Crystal  System  Functional  Largest chlorine–indium–nitrogen bond angle [°]
gaseous InCl3(NCMe)⁺  doublet, cation of: (acetonitrile)trichloroindium  ωB97X-D3(BJ)  110
gaseous InCl3(NH3)⁺  doublet, cation of: amminetrichloroindium  ωB97X-D3(BJ)  110